Calculated properties

| Crystal | Space group | System | Theory | E_form [eV atom⁻¹] |
|---|---|---|---|---|
| Ti2NpO6 | C2/m, no. 12 | - | HSE06 | -3.38 |
| GaNa3S3 | P2_1/c, no. 14 | - | r²SCAN | -1.24 |
| TiTaN3 | P21/c | - | HSE06 | -1.17 |
| Cs5P2I | I4/mcm, no. 140 | - | r2SCAN+rVV10 | -0.78 |
| ZnPt2Ca2 | Immm, no. 71 | - | r2SCAN+rVV10 | -0.92 |
| RuNb2Ta3 | C2/m, no. 12 | - | r²SCAN | -0.19 |
| LaScTeO6 | P-31c | - | r²SCAN | -2.71 |
| Sb12SiO20 | I23, no. 197 | - | r²SCAN | -1.48 |
| Zr16H | P3m1, no. 156 | treated as non-magnetic | r²SCAN | -0.02 |
| V20Hf20C29O | C2/m, no. 12 | treated as non-magnetic | r²SCAN | -0.89 |
| GaInZnO4 | R3m, no. 160 | - | r²SCAN | -1.87 |
| Pt2Mo-type Ni2Mo | - | - | r2SCAN+rVV10 | -0.04 |